Calculated properties

With r2SCAN+rVV10, we obtain for octafluorocyclobutane adsorbed on amorphous InGaZnO4 with 6.9 OH per nm² (molecular adsorbate, areal density 0.86 nm⁻²) (remark: one small patch, and a learned potential made the glass; the surface is metastable, as it has a lower form) a net Bader charge on the adsorbate of -0.05 e and a vacuum level shift on adsorption of -0.05 eV.